Calculated properties

Within r²SCAN, Nb<sub>3</sub>Mn<sub>7</sub>FeIn (space group P3m1) is found to have a ΔH<sub>f</sub> of -0.01 eV atom⁻¹.